Ru (ruthenium metal) [P6$_3$/mmc], pair of substitutional tantalum (replacing ruthenium) and interstitial oxygen atoms, supercell with 96 lattice sites; r2SCAN meta-GGA (remark: not checked against measurements); binding energy E$_b$ in the most energetically favorable arrangement identified (positive values indicate attraction): 0.602 eV
single Si atom on pristine freestanding graphene; r²SCAN+rVV10 (remark: barely checked against measurements); adsorption energy E$_{ads}$ at the most favourable site (referenced to the free atom, positive means bound): 0.57 eV
Mo (molybdenum) [Im-3m], substitutional Cu-Cl pair (both on Mo sites), 108-site supercell, pair separation 4.12 Å, lattice-site separation 4.46 Å, 3 common host neighbors; RPBE on rescaled r²SCAN geometries (remark: the same calculation in r2SCAN missed its lab check on indium's pairs in Cu and Ag); binding energy (positive for attraction): 0.038 eV
one Re atom on free-standing monolayer 1H-MoSe2 with a vacancy of one Mo and three of its Se neighbours (cut from the upper face); RPBE on r²SCAN+rVV10 geometries (remark: the same calculation in r2SCAN+rVV10 missed its lab check); E$_{ads}$ at the most favorable site, referenced to the isolated atom, positive for binding: 6.93 eV; most favorable site energy, adatom on the perfect sheet as reference: -6.36 eV
Cu [Fm-3m], Ni-H pair (Ni on Cu's site and interstitial H), 108-site supercell, 1.55 Å apart, sharing 3 host neighbours, H beside 3 Cu; r2SCAN meta-GGA (remark: not checked against measurements); binding energy (positive for attraction): 0.026 eV
one Cd atom on free-standing monolayer 1H-MoSe2 with one Se vacancy in the upper face; HSE06+rVV10 on r²SCAN+rVV10 geometries (remark: the same calculation in r2SCAN+rVV10 missed its lab check); E$_{ads}$ at the most favorable site, referenced to the isolated atom, positive for binding: 1.35 eV; penetration transition-state energy vs. free atom: 3.54 eV; most favorable site energy, adatom on the perfect sheet as reference: -1.09 eV; saddle-point energy for permeation through the sheet, relative to an adatom on the pristine sheet: 3.80 eV
Sc (single atom) / free-standing pristine 1L 1T-HfSe$_2$; HSE06+rVV10 on r²SCAN+rVV10 geometries (remark: the same calculation in r2SCAN+rVV10 missed its lab check; may not be converged); E$_{ads}$ at the most favorable site, referenced to the isolated atom, positive for binding: 3.56 eV; penetration transition-state energy vs. free atom: -1.05 eV
one In atom on free-standing pristine monolayer h-BN, at 2% biaxial tension; HSE06+rVV10 on r²SCAN+rVV10 geometries (remark: the same calculation in r2SCAN+rVV10 missed its lab check); E$_{ads}$ at the most favorable site, referenced to the isolated atom, positive for binding: 0.31 eV; penetration transition-state energy vs. free atom: 8.59 eV